Simulation summary

orthorhombic Cr3Mo13 (#38) / r²SCAN / enthalpy of formation: 0.1 eV/atom
MgAg2Zn (Fm-3m), (110) surface / RPBE (remark: relaxed again to a volume 8% larger than its try's) / DFT-RPBE adsorption energy E_ads of H: 0.21 eV / RPBE-calculated adsorption energy E_ads for OH: -0.40 eV / RPBE adsorption energy of H relative to that of OH: 0.62 eV
trigonal ZrLaSbO6 (#149) / r2SCAN+rVV10 / shear modulus: 56 GPa / tensile modulus: 148 GPa
Ti2LiO4 spinel, (111) surface plane / r²SCAN / WF: 3.0 eV